Relaxed structures from a DFT study of P on As's site at the Ga core of the 90° Shockley partial in GaAs (F-43m)

They can include metastable forms and reference structures, such as a clean host or a free molecule. Learned potentials proposed many of the starting structures, and made any amorphous part.

The defect in the dipole's cell (As287Ga288P, charge -2), relaxed in r2SCAN:
576
Lattice="19.6274 -19.6999 0.0151 21.968 19.6999 -0.0305 0 0 16.0337" pbc="T T T"
Ga 22.719 -15.994 0.011
As 22.622 -13.537 0.01
Ga 17.996 -12.711 0.011
Ga 24.905 -12.675 0.006
As 10.979 -10.249 0.017
As 17.969 -10.249 0.011
As 24.88 -10.232 0.007
Ga 20.29 -9.431 0.012
As 20.329 -6.973 0.016
As 27.205 -6.983 0.011
Ga 29.513 -6.192 0.026
Ga 8.594 -6.114 0.015
Ga 15.703 -6.139 0.007
Ga 22.649 -6.146 0.016
As 8.502 -3.658 0.017
As 15.833 -3.684 0.002
As 22.777 -3.688 0.021
As 29.562 -3.741 0.024
Ga 3.812 -2.865 0.011
Ga 18.194 -2.868 0.017
Ga 25.106 -2.861 0.024
As 18.525 -0.424 0.024
Ga 1.109 0.416 0.018
Ga 20.857 0.415 0.022
As 35.439 2.817 -0.014
As 21.141 2.866 0.015
As 14.345 2.992 0.004
Ga 16.63 3.744 0.013
Ga 23.479 3.698 0.019
As 30.6 6.109 0.012
As 16.705 6.179 0.011
As 23.583 6.157 0.009
Ga 19 6.988 0.005
Ga 25.916 6.969 0.013
Ga 32.937 6.957 -0.009
As 12.13 9.415 -0.005
As 19.021 9.435 0
As 25.947 9.434 0.001
Ga 14.437 10.184 0.007
Ga 21.319 10.263 -0.005
Ga 28.273 10.259 0.006
As 14.417 12.612 0.025
As 21.281 12.718 -0.015
As 28.246 12.725 -0.009
Ga 23.582 13.544 -0.015
As 23.476 16 -0.028
Ga 31.88 -3.027 0.15
As 3.45 -0.414 0.075
Ga 7.908 0.396 0.058
Ga 30.594 3.62 0.053
Ga 13.86 0.612 0.301
As 32.444 -0.637 0.553
Ga 11.635 0.586 1.387
As 34.707 -0.624 1.732
As 12.242 -3.55 1.855
As 10.96 2.924 1.915
As 16.975 -16.82 2.005
Ga 19.278 -15.986 2.013
As 19.168 -13.532 2.013
As 26.045 -13.504 1.995
Ga 14.468 -12.742 2.012
Ga 21.474 -12.71 2.013
As 14.467 -10.257 2.008
As 21.444 -10.255 2.013
As 28.304 -10.251 1.997
Ga 30.61 -9.488 2.01
Ga 9.816 -9.387 2.027
Ga 16.802 -9.43 2.017
Ga 23.747 -9.421 2.015
As 30.6 -7.064 2.025
As 16.844 -6.962 2.025
As 23.782 -6.97 2.018
As 9.829 -6.891 2.015
Ga 19.183 -6.149 2.022
Ga 26.09 -6.147 2.017
Ga 12.175 -6.037 1.951
As 5.027 -3.668 2.024
As 19.314 -3.69 2.031
As 26.205 -3.694 2.027
Ga 35.123 -3.034 1.97
Ga 21.658 -2.856 2.025
Ga 14.687 -2.811 1.984
As 21.992 -0.41 2.017
As 28.857 -0.441 2.035
Ga 24.372 0.413 2
Ga 39.275 0.425 1.965
As 4.236 2.875 2
As 17.711 2.864 2.015
As 24.648 2.867 2.01
Ga 34.149 3.575 1.99
Ga 20.017 3.694 2.019
Ga 27.03 3.652 2.031
Ga 6.491 3.755 1.966
Ga 13.202 3.819 1.981
As 27.092 6.131 2.009
As 34.104 6.08 1.986
As 13.265 6.237 2.008
As 20.126 6.151 2.009
Ga 29.44 6.938 2.034
Ga 8.702 7.018 1.952
Ga 15.572 6.981 2.015
Ga 22.437 6.982 2.012
As 15.58 9.414 2.021
As 22.472 9.442 2.002
As 29.464 9.431 2.008
Ga 17.868 10.24 2.004
Ga 24.787 10.27 2.002
As 17.83 12.686 1.994
As 24.761 12.732 1.992
Ga 20.114 13.524 1.988
Ga 27.079 13.57 1.998
As 20.006 15.976 1.971
Ga 22.283 16.816 1.974
As 21.964 19.274 1.98
Ga 32.906 -6.341 2.063
As 32.903 -3.939 2.131
Ga 28.526 -2.892 2.052
Ga 7.346 -2.788 2.065
As 15.194 -0.404 2.08
Ga 4.644 0.426 2.064
Ga 17.485 0.407 2.052
As 31.721 2.797 2.088
As 7.025 -0.336 2.199
Ga 31.19 0.393 2.329
P 11.763 -0.356 3.648
Ga 11.22 -2.68 3.907
As 38.094 -0.431 3.912
Ga 35.7 0.394 3.855
Ga 9.855 3.811 3.935
As 9.844 6.24 3.95
As 20.437 -16.822 4.015
Ga 22.727 -15.99 4.021
As 15.671 -13.547 4.012
As 22.62 -13.538 4.017
Ga 17.993 -12.72 4.015
Ga 24.911 -12.71 4.013
As 10.98 -10.262 4.023
As 17.972 -10.26 4.016
As 24.873 -10.262 4.016
Ga 13.301 -9.387 4.004
Ga 20.292 -9.437 4.017
Ga 27.168 -9.449 4.007
As 20.334 -6.98 4.02
As 27.174 -7.016 4.022
As 13.323 -6.895 3.984
Ga 29.471 -6.241 4.026
Ga 15.681 -6.109 4.026
Ga 22.651 -6.144 4.021
Ga 8.68 -5.984 4.024
As 36.237 -3.769 4.01
As 22.781 -3.692 4.023
As 15.775 -3.644 4.038
As 8.718 -3.469 4.027
Ga 3.785 -2.876 4.015
Ga 18.159 -2.853 4.028
Ga 25.106 -2.858 4.036
As 3.445 -0.42 4.017
As 25.43 -0.416 4.031
Ga 1.126 0.421 3.994
Ga 20.859 0.415 4.037
As 35.404 2.845 3.981
As 14.271 2.853 3.963
As 21.154 2.867 4.016
As 7.575 2.997 3.995
Ga 16.57 3.67 4.01
Ga 23.495 3.694 4.016
Ga 37.736 3.689 3.972
As 16.677 6.127 4.016
As 23.598 6.16 4.008
Ga 32.935 6.94 4.001
Ga 12.135 7.025 4.009
Ga 18.978 6.955 4.011
Ga 25.932 6.984 4.008
As 12.128 9.449 4.013
As 19.009 9.409 4.004
As 25.972 9.458 4
Ga 14.44 10.198 4.034
Ga 21.307 10.248 4.005
Ga 28.305 10.303 4.005
As 21.271 12.704 3.994
As 28.313 12.792 3.995
Ga 16.683 13.485 4.004
Ga 23.571 13.532 3.992
As 23.457 15.987 3.981
Ga 18.85 16.817 3.968
As 29.521 -3.828 4.054
Ga 31.803 -3.022 4.107
As 18.509 -0.41 4.089
Ga 27.801 0.343 4.125
Ga 13.994 0.374 4.051
As 28.162 2.814 4.054
Ga 30.571 3.588 4.111
As 30.599 6.087 4.059
As 14.42 12.621 4.059
Ga 8.085 0.606 4.273
As 31.443 -0.685 4.428
Ga 10.343 0.579 5.274
As 34.85 -0.475 5.935
Ga 39.254 0.414 5.93
As 10.942 2.909 5.902
As 16.953 -16.827 6.011
Ga 19.264 -15.998 6.018
As 19.159 -13.54 6.022
As 26.044 -13.499 6.029
Ga 14.495 -12.711 6.015
Ga 21.468 -12.718 6.023
As 21.435 -10.262 6.024
As 14.479 -10.239 6.004
As 28.31 -10.25 6.009
Ga 30.611 -9.462 6.03
Ga 9.815 -9.392 6.025
Ga 16.811 -9.428 6.017
Ga 23.738 -9.427 6.018
As 16.851 -6.968 6.015
As 23.769 -6.978 6.027
As 30.603 -7.037 6.037
As 9.827 -6.897 6.025
Ga 19.186 -6.155 6.021
Ga 26.075 -6.155 6.026
Ga 12.17 -6.042 6.001
As 5.006 -3.696 6.009
As 19.312 -3.701 6.019
As 26.181 -3.713 6.042
As 12.226 -3.549 5.999
Ga 21.651 -2.868 6.021
Ga 35.085 -2.935 6.003
Ga 7.313 -2.804 6.006
Ga 28.464 -2.824 6.022
As 21.964 -0.421 6.028
Ga 4.481 0.418 6.049
Ga 24.289 0.42 6.017
As 4.232 2.881 6.013
As 17.69 2.858 6.02
As 24.624 2.871 6.026
Ga 13.227 3.713 5.974
Ga 20.012 3.68 6.015
Ga 26.993 3.689 6.032
Ga 34.204 3.663 6.022
Ga 6.496 3.76 6.021
As 20.123 6.141 6.014
As 34.145 6.136 6.003
As 13.256 6.162 5.995
As 27.075 6.157 6.02
Ga 8.708 7.013 5.97
Ga 15.555 6.955 6.02
Ga 22.437 6.97 6.011
Ga 29.422 6.962 6.038
As 15.576 9.396 6.034
As 22.47 9.431 6.006
As 29.457 9.446 6.016
Ga 17.868 10.221 6.008
Ga 24.785 10.256 6.004
As 17.837 12.667 5.998
As 24.754 12.717 5.994
Ga 20.114 13.529 5.995
Ga 27.069 13.549 5.991
As 20.009 15.986 5.979
Ga 22.289 16.826 5.984
As 21.984 19.286 5.968
Ga 32.901 -6.271 6.075
As 32.873 -3.85 6.121
Ga 14.638 -2.783 6.066
As 28.988 -0.462 6.083
As 6.764 -0.393 6.084
Ga 17.303 0.415 6.078
As 31.887 2.778 6.115
As 14.904 -0.333 6.199
Ga 32.555 0.372 6.266
As 10.212 -0.382 7.611
Ga 10.815 -2.768 7.912
Ga 27.651 0.359 7.904
Ga 35.948 0.387 7.899
Ga 9.873 3.765 7.924
As 20.431 -16.825 8.024
Ga 22.72 -15.994 8.027
As 15.674 -13.533 8.023
As 22.623 -13.537 8.027
Ga 17.994 -12.713 8.028
Ga 24.905 -12.675 8.021
As 10.973 -10.26 8.032
As 17.965 -10.253 8.027
As 24.878 -10.233 8.023
Ga 13.304 -9.417 8.01
Ga 20.285 -9.436 8.028
Ga 27.182 -9.426 8.012
As 20.316 -6.981 8.033
As 27.201 -6.985 8.026
As 13.347 -6.94 7.987
Ga 22.632 -6.155 8.03
Ga 29.504 -6.186 8.037
Ga 8.596 -6.112 8.031
Ga 15.698 -6.143 8.021
As 36.235 -3.794 7.989
As 8.505 -3.655 8.029
As 15.826 -3.687 8.021
As 22.742 -3.703 8.038
As 29.542 -3.744 8.029
Ga 3.816 -2.864 8.025
Ga 18.186 -2.873 8.028
Ga 25.055 -2.864 8.025
As 18.512 -0.428 8.025
As 38.245 -0.438 7.976
Ga 1.123 0.417 8.034
Ga 20.836 0.415 8.016
As 28.126 2.817 8.028
As 35.438 2.822 8.007
As 7.627 2.881 8
As 21.137 2.864 8.026
As 14.355 2.998 8.013
Ga 16.639 3.745 8.025
Ga 23.475 3.695 8.025
Ga 37.743 3.707 7.998
As 30.588 6.072 8.031
As 9.842 6.201 7.963
As 16.711 6.179 8.025
As 23.583 6.156 8.022
Ga 32.92 6.941 8.005
Ga 12.138 6.984 7.995
Ga 19.006 6.986 8.019
Ga 25.914 6.974 8.025
As 12.132 9.414 8.003
As 19.025 9.433 8.016
As 25.946 9.438 8.015
Ga 14.431 10.207 8.036
Ga 21.322 10.262 8.009
Ga 28.273 10.259 8.021
As 21.284 12.717 7.999
As 28.248 12.726 8.005
Ga 16.687 13.468 7.998
Ga 23.585 13.544 7.999
As 23.481 15.999 7.987
Ga 18.853 16.797 7.989
As 3.465 -0.412 8.091
As 25.308 -0.421 8.053
Ga 7.922 0.401 8.064
Ga 30.538 3.564 8.071
As 14.405 12.642 8.065
Ga 31.846 -3.012 8.173
Ga 13.883 0.616 8.297
As 32.357 -0.62 8.601
Ga 11.638 0.609 9.32
As 34.669 -0.602 9.73
As 12.237 -3.567 9.871
As 10.965 2.93 9.916
As 16.981 -16.817 10.02
Ga 19.282 -15.986 10.029
As 19.168 -13.533 10.029
As 26.046 -13.504 10.009
Ga 14.458 -12.75 10.027
Ga 21.474 -12.713 10.029
As 14.458 -10.264 10.023
As 21.438 -10.259 10.029
As 28.307 -10.257 10.009
Ga 30.617 -9.502 10.02
Ga 9.812 -9.393 10.04
Ga 16.794 -9.437 10.033
Ga 23.741 -9.428 10.03
As 30.606 -7.079 10.024
As 16.832 -6.969 10.042
As 23.768 -6.979 10.032
As 9.826 -6.898 10.03
Ga 19.169 -6.156 10.039
Ga 26.074 -6.164 10.027
Ga 12.174 -6.05 9.96
As 5.03 -3.667 10.038
As 26.158 -3.713 10.027
Ga 35.097 -3.009 9.993
Ga 21.626 -2.864 10.041
Ga 28.465 -2.911 10.03
Ga 14.68 -2.812 10.004
As 28.688 -0.453 9.964
Ga 24.21 0.43 10.035
Ga 39.3 0.43 9.984
As 4.239 2.873 10.016
As 17.713 2.861 10.03
As 24.613 2.872 10.037
Ga 34.134 3.558 10.006
Ga 20.018 3.69 10.034
Ga 26.996 3.675 10.031
Ga 6.492 3.755 9.98
Ga 13.209 3.818 9.992
As 20.129 6.148 10.025
As 27.076 6.147 10.033
As 34.089 6.066 10.002
As 13.269 6.237 10.021
Ga 29.431 6.93 10.042
Ga 8.706 7.013 9.964
Ga 15.576 6.979 10.028
Ga 22.438 6.982 10.026
As 15.584 9.413 10.034
As 22.474 9.442 10.017
As 29.46 9.425 10.023
Ga 17.873 10.237 10.021
Ga 24.788 10.271 10.018
As 17.836 12.683 10.011
As 24.763 12.733 10.008
Ga 20.12 13.52 10.005
Ga 27.081 13.571 10.012
As 20.016 15.973 9.989
Ga 22.292 16.815 9.99
As 21.983 19.273 9.998
Ga 32.891 -6.293 10.108
As 19.29 -3.698 10.05
Ga 7.35 -2.789 10.077
As 15.201 -0.403 10.089
As 21.881 -0.412 10.059
Ga 4.663 0.425 10.08
Ga 17.491 0.404 10.063
As 31.685 2.749 10.119
As 32.851 -3.866 10.197
As 7.05 -0.334 10.216
Ga 30.965 0.367 10.353
As 11.744 -0.36 11.656
Ga 35.711 0.402 11.838
Ga 11.188 -2.75 11.932
As 38.102 -0.429 11.917
Ga 9.855 3.804 11.946
As 20.44 -16.824 12.032
Ga 22.73 -15.994 12.038
As 15.67 -13.543 12.027
As 22.619 -13.543 12.034
Ga 17.993 -12.72 12.03
Ga 24.91 -12.719 12.029
As 10.976 -10.265 12.039
As 17.968 -10.26 12.032
As 24.866 -10.274 12.031
Ga 27.163 -9.475 12.021
Ga 13.298 -9.39 12.021
Ga 20.288 -9.44 12.033
As 20.325 -6.984 12.036
As 27.158 -7.044 12.03
As 13.318 -6.9 12.002
Ga 29.468 -6.328 12.028
Ga 22.641 -6.152 12.035
Ga 15.674 -6.112 12.045
Ga 8.672 -6.002 12.041
As 29.45 -3.917 12.016
As 36.237 -3.763 12.013
As 22.756 -3.699 12.038
As 8.699 -3.494 12.046
Ga 3.79 -2.877 12.031
Ga 25.074 -2.872 12.031
As 3.457 -0.421 12.032
As 25.322 -0.419 12.031
Ga 1.139 0.421 12.011
Ga 27.638 0.386 11.964
As 35.411 2.849 11.99
As 14.28 2.866 11.982
As 21.141 2.869 12.044
As 7.573 2.997 12.011
Ga 16.578 3.674 12.028
Ga 23.477 3.705 12.037
Ga 37.743 3.695 11.984
As 16.683 6.127 12.029
As 9.846 6.234 11.964
As 23.59 6.168 12.032
Ga 32.931 6.937 12.016
Ga 12.137 7.018 12.025
Ga 18.982 6.955 12.028
Ga 25.922 6.993 12.03
As 12.13 9.443 12.028
As 19.014 9.408 12.02
As 25.966 9.463 12.022
Ga 14.441 10.192 12.044
Ga 21.311 10.246 12.021
Ga 28.3 10.299 12.019
As 21.276 12.702 12.01
As 28.306 12.785 12.011
Ga 16.689 13.487 12.017
Ga 23.575 13.531 12.009
As 23.464 15.986 11.997
Ga 18.854 16.818 11.979
As 15.768 -3.646 12.059
Ga 18.15 -2.855 12.054
As 18.479 -0.41 12.127
Ga 14.043 0.392 12.076
Ga 20.817 0.419 12.091
As 28.135 2.822 12.055
Ga 30.562 3.593 12.122
As 30.589 6.088 12.074
As 14.426 12.618 12.068
Ga 31.667 -3.048 12.203
Ga 8.078 0.609 12.314
As 31.142 -0.643 12.687
Ga 10.313 0.602 13.366
As 28.882 -0.614 13.815
As 34.811 -0.473 13.891
Ga 39.254 0.417 13.938
As 10.938 2.927 13.93
As 16.956 -16.826 14.024
Ga 19.266 -15.998 14.033
As 19.159 -13.541 14.038
As 26.044 -13.502 14.047
Ga 14.5 -12.704 14.032
Ga 21.467 -12.721 14.039
As 21.432 -10.265 14.04
As 28.31 -10.259 14.027
As 14.48 -10.233 14.023
Ga 30.612 -9.478 14.05
Ga 9.814 -9.395 14.042
Ga 16.813 -9.425 14.035
Ga 23.735 -9.438 14.034
As 16.853 -6.965 14.033
As 23.76 -6.989 14.041
As 9.825 -6.902 14.043
Ga 19.188 -6.152 14.041
Ga 26.068 -6.192 14.039
Ga 12.17 -6.052 14.027
As 5.002 -3.7 14.029
As 19.317 -3.698 14.041
As 26.136 -3.747 14.043
As 12.222 -3.565 14.026
Ga 28.442 -3.017 14.012
Ga 21.657 -2.864 14.048
Ga 35.08 -2.938 13.998
Ga 7.307 -2.813 14.03
As 4.233 2.878 14.032
As 17.685 2.859 14.045
As 24.617 2.88 14.046
Ga 13.229 3.714 13.996
Ga 20.006 3.684 14.043
Ga 26.981 3.689 14.037
Ga 34.226 3.676 14.034
Ga 6.497 3.758 14.039
As 20.12 6.144 14.037
As 34.15 6.146 14.018
As 13.255 6.162 14.015
As 27.075 6.157 14.038
Ga 15.557 6.948 14.032
Ga 8.71 7.003 13.989
Ga 22.433 6.974 14.035
As 15.58 9.385 14.04
As 22.468 9.433 14.027
As 29.454 9.45 14.031
Ga 17.87 10.219 14.022
Ga 24.783 10.258 14.026
As 17.842 12.665 14.009
As 24.751 12.717 14.015
Ga 20.119 13.527 14.009
Ga 27.067 13.545 14.01
As 20.014 15.985 13.988
Ga 22.293 16.826 13.997
As 21.984 19.286 13.978
As 30.604 -7.051 14.056
Ga 32.904 -6.294 14.079
As 32.872 -3.866 14.128
Ga 14.632 -2.782 14.085
As 6.753 -0.404 14.112
As 21.974 -0.417 14.065
Ga 4.475 0.415 14.072
Ga 17.294 0.416 14.121
Ga 24.302 0.431 14.059
As 31.903 2.809 14.126
Ga 29.419 6.97 14.052
As 14.9 -0.331 14.239
Ga 32.555 0.409 14.356
As 10.207 -0.378 15.687
Ga 10.811 -2.769 15.932
Ga 35.916 0.369 15.894
As 20.428 -16.825 16.042
As 15.676 -13.534 16.04
Ga 13.311 -9.41 16.033
Ga 27.184 -9.427 16.03
As 13.351 -6.934 16.013
As 36.24 -3.795 15.984
As 25.515 -0.419 15.995
As 38.228 -0.437 15.973
Ga 27.921 0.402 16.005
As 7.625 2.878 16.02
As 28.19 2.852 16.016
Ga 37.745 3.703 16.012
Ga 9.871 3.764 15.955
As 9.84 6.2 15.989
Ga 12.135 6.985 16.017
Ga 16.689 13.464 16.006
Ga 18.856 16.799 15.993
